Computed values

B4 ZnO, -1.2% biaxial strain in the (10-10) plane by r2SCAN meta-GGA -> hole effective mass (harmonic mean over directions) 0.577 mₑ, strain energy 1.836 meV per atom, average in-plane stress (tensile positive) -2.278 GPa [expt.: unstrained ZnO (P63mc): hole mass 0.59 m_e (overall value)]
ZrSi5N8 in I-4 by GGA-PBEsol (remark: doubtful) -> hole effective mass (harmonic mean over directions) 1.602 mₑ
C6H16B2Cl4N2 in P-1, +4.5% biaxial strain in the (001) plane by r2SCAN+D3(BJ)-ATM -> hole effective mass (harmonic mean over directions) 4.836 mₑ
Mg2Y2O5 in P63/mmc, on the lattice of Mg2Sc2O5 by HSE06 hybrid DFT (remark: doubtful) -> hole effective mass (harmonic mean over directions) 1.924 mₑ
icosahedral boron arsenide (B6As) by DFT-LDA (remark: doubtful) -> hole effective mass (harmonic mean over directions) 0.783 mₑ
ScGa2InN4 in Pmm2 by GGA-PBEsol (remark: doubtful) -> hole effective mass (harmonic mean over directions) 0.849 mₑ
Bi2TeO6 in Aea2, +1.5% biaxial strain in the (001) plane by GGA-PBEsol -> hole effective mass (harmonic mean over directions) 2.842 mₑ, strain energy 3.647 meV per atom, average in-plane stress (tensile positive) 3.155 GPa
La4SSe5 in Immm by GGA-PBEsol (remark: doubtful) -> hole effective mass (harmonic mean over directions) 0.698 mₑ
GdSiO in R-3m by r2SCAN meta-GGA -> hole effective mass (harmonic mean over directions) 0.827 mₑ, largest atomic spin magnetic moment 6.748 Bohr magnetons
GaHgN3O6 in R3 by GGA-PBEsol (remark: doubtful) -> hole effective mass (harmonic mean over directions) 2.130 mₑ
Al2SeSCl2 in Pm, +2.4% uniaxial strain along [010] by r2SCAN+D4 -> hole effective mass (harmonic mean over directions) 1.524 mₑ, median optical transition energy 8.057 eV
TiBi2SrO6 in R3, at 6 GPa by SG4 -> hole effective mass (harmonic mean over directions) 2.570 mₑ
Ag2HfSeO6 in Fm-3m, on the lattice of Ag2HfTeO6 by TASK (remark: doubtful) -> hole effective mass (harmonic mean over directions) 2.847 mₑ
GaYI2Cl2 in P-1, -1% biaxial strain in the (001) plane by vdW-DF -> hole effective mass (harmonic mean over directions) 0.747 mₑ
CClN in Pmmn by HSE06+D3 (remark: doubtful) -> hole effective mass (harmonic mean over directions) 4.430 mₑ
ScZn2SbO6 in R3 by GGA-PBEsol -> hole effective mass (harmonic mean over directions) 3.606 mₑ, polycrystalline shear modulus in the Voigt-Reuss-Hill approximation 77.72 GPa, Young's modulus (Voigt–Reuss–Hill average) 204.3 GPa, c11 311.8 GPa, c12 149.7 GPa
GeHfO3 in Pm-3m, at 6 GPa by HSE06 hybrid DFT (remark: doubtful) -> hole effective mass (harmonic mean over directions) 1.483 mₑ
NiTa2Cl12 in P-1 by HSE06 hybrid DFT (remark: doubtful) -> hole effective mass (harmonic mean over directions) 1.183 mₑ
Cs2TlAlCl6 in Fm-3m, +1.5% biaxial strain in the (111) plane by GLLB-SC -> hole effective mass (harmonic mean over directions) 1.507 mₑ
WV2O8 in P1, P1 order with 75% unlike pairs by r2SCAN meta-GGA -> hole effective mass (harmonic mean over directions) 2.032 mₑ, energy difference ΔE with respect to the Cm arrangement having 20% dissimilar-atom pairs 5.677 meV per atom
orthorhombic InLaO3 by r2SCAN meta-GGA -> hole effective mass (harmonic mean over directions) 1.050 mₑ
C4H5N3O2 in P1, +1% uniaxial strain along [010] by SOGGA -> hole effective mass (harmonic mean over directions) 1.688 mₑ
LiHg2AlSe4 in I-4 by WC -> hole effective mass (harmonic mean over directions) 0.323 mₑ, polycrystalline shear modulus in the Voigt-Reuss-Hill approximation 13.59 GPa, Young's modulus (Voigt–Reuss–Hill average) 37.12 GPa, c11 57.77 GPa, c12 42.20 GPa
CuAgPb2S2F2 in P-4m2 by r2SCAN meta-GGA -> hole effective mass (harmonic mean over directions) 0.940 mₑ, median optical transition energy 4.869 eV
BiSr2I in R-3m by rev-vdW-DF2 -> hole effective mass (harmonic mean over directions) 0.358 mₑ, polycrystalline shear modulus in the Voigt-Reuss-Hill approximation 13.49 GPa, Young's modulus (Voigt–Reuss–Hill average) 33.70 GPa, c11 44.10 GPa, c12 14.17 GPa
GaAgSeSO8 in C2/m, C2/m order with 100% unlike pairs by SCAN+rVV10 (remark: doubtful) -> hole effective mass (harmonic mean over directions) 3.389 mₑ
BiOI, 2D sheet, +2.25% biaxial strain in its plane by r2SCAN meta-GGA -> hole effective mass (harmonic mean over directions) 0.552 mₑ, strain energy 9.430 meV per atom, mean normal membrane stress (tension positive) 2.566 N/m
GaInBi2C2O2 in P3m1, on the lattice of Y2InGaC2O2 by HLE17 -> hole effective mass (harmonic mean over directions) 0.752 mₑ
MgSrBaS2I2 in Cmcm by MVS -> hole effective mass (harmonic mean over directions) 0.815 mₑ
C3H9ClSn in P21/m, at 2 GPa by mBJ (remark: doubtful) -> hole effective mass (harmonic mean over directions) 3.485 mₑ
Bi7SbSe12 in Pm, on the lattice of Bi7SbS12 by r2SCAN+D3(BJ) -> hole effective mass (harmonic mean over directions) 0.581 mₑ
Sn4H6Cl10Ge4 in P-1 by mBJ (remark: doubtful) -> hole effective mass (harmonic mean over directions) 7.672 mₑ